| Crystal | System | Theory | Remark | ¹⁷O QCC (C_Q) [MHz] |
|---|---|---|---|---|
| amorphous phase of InGaZnO4 (270 K/ps quench) | O atom (bonded to 1 In, 1 Ga and 1 Zn at 1.80 to 2.05 Å), no defects, quench #8 | HSE06 on r2SCAN geometries | such values missed their lab check; a learned potential made the glass | 4.57 |